Calculated properties

crystal	system	functional	remark	post-reaction IR intensity summed over their stretching modes, with the field perpendicular to the surface [km/mol]
Si(110) slab with H atoms on the remaining surface sites	cell's unreacted Si-H bonds (8, held in place) around the step BH3(g) → BH2* + H* (at two bonded surface atoms (bare Si and bare Si)), 1.3 nm² cell	PBEsol Born charges	not checked against measurements; the product may have lower forms; rough, from few k-points	53